Calculated properties

Formula & Symmetry & System & Method & Result \\
\hline
monoclinic vanadyl arsenate & Cc & element: Li & r²SCAN+U & mean binding energy of lithium in the interstices 3.73 eV per atom; average lithium insertion voltage 3.73 V; relative volume change on filling with lithium 5.6 %; number of Li atoms inserted per formula unit 1; energy above the convex hull of competing phases when fully loaded with lithium -9 meV/atom \\
orthorhombic CoAsO$_4$ & Cmcm & element: Li & r²SCAN+U & mean binding energy of lithium in the interstices 4.26 eV per atom; average lithium insertion voltage 4.26 V; relative volume change on filling with lithium 8.5 %; number of Li atoms inserted per formula unit 1; energy above the convex hull of competing phases when fully loaded with lithium -26 meV/atom \\
orthorhombic Cr$_5$O$_{12}$ & Pbcn & element: Li & r²SCAN+U & mean binding energy of lithium in the interstices 3.07 eV per atom; average lithium insertion voltage 3.07 V; relative volume change on filling with lithium -0.7 %; number of Li atoms inserted per formula unit 0.25; energy above the convex hull of competing phases when fully loaded with lithium 17 meV/atom \\
rhombohedral CuInF$_6$ & R$\bar{3}$ & - & r2SCAN & mean binding energy of lithium in the interstices 4.96 eV per atom; relative volume change on filling with lithium 11.0 %; average lithium insertion voltage 4.96 V; number of Li atoms inserted per formula unit 1; energy above the convex hull of competing phases when fully loaded with lithium 49 meV/atom \\